crystal; space group; functional; incompressibility [GPa]
Hf₃O₄H₄; P2₁/m; DFT (r2SCAN); 201